## Ti$_{10}$O$_{13}$ (space group C2/m)
r²SCAN+U results
bulk modulus K: 164 GPa

## BeZnS$_2$ (space group Pmc2$_1$)
r2SCAN meta-GGA results
bulk modulus K: 87 GPa

## ScZr6TaC8 (space group Fm-3m)
r2SCAN meta-GGA results
bulk modulus K: 233 GPa

## BeCuAgGeS$_4$ (space group I$\bar{4}$)
r2SCAN meta-GGA results
bulk modulus K: 80 GPa